compound	system	functional	remark	result
amorphous organosilica (SiCOH) with a quarter of its siloxane linkages replaced by Si-CH2-Si (represented by Si32C16O48H32)	reaction Si-C + HCl → Si-Cl + H-C of one molecule with one Si-C bond, at one 1.9 Å bond picked for a low product, with the attacked Si bonded to 1 O and 3 C, and the leaving C to 2 H and 2 Si at angles of 108°, 109° and 117° to the bond, in the product	r2SCAN+rVV10	the glass is a bond-switching model	d(Si–C) between the attacked and leaving atoms 3.71 angstrom; Si–Cl_mol distance at the attacked Si 2.05 angstrom; separation of the migrating hydrogen from the molecule-derived chlorine 2.97 angstrom; leaving C–transferred H separation 1.09 angstrom
organosilicate glass (SiCOH) with CH3/Si = 2/3 (Si27C18O45H54 model)	reaction Si-CH3 + H2O → Si-OH + CH4 of one molecule with one Si-CH3 bond, reactant state with the molecule at one bond selected as typical: 1.83 Å long, 3 O and 1 C on the attacked Si, 3 H and 1 Si on the outgoing C, whose other bonds lie at 108°, 111° and 113° to it	r2SCAN+rVV10	the glass is a bond-switching model	d(Si–C) between the attacked and leaving atoms 1.83 angstrom; Si–O_mol distance at the attacked Si 3.35 angstrom; separation of the migrating hydrogen from the molecule-derived oxygen 0.97 angstrom; leaving C–transferred H separation 4.36 angstrom